Within r2SCAN, ZnFeSc4 in No. 15 is found to have a product of resistivity and electron mean free path along the least favourable axis of 83.6 ×10⁻¹⁶ Ω m².
AlCrV3 in No. 12 was studied in r2SCAN, where its product of resistivity and electron mean free path along the least favourable axis equals 41.0 ×10⁻¹⁶ Ω m².
Within r2SCAN, Mg3HfCo8 in R3m is found to have a product of resistivity and electron mean free path along the least favourable axis of 15.2 ×10⁻¹⁶ Ω m² and a spin polarization of the current of 47 %.
Within r2SCAN, Rh2Mg3Sr in No. 191 is found to have a product of resistivity and electron mean free path along the least favourable axis of 30.4 ×10⁻¹⁶ Ω m².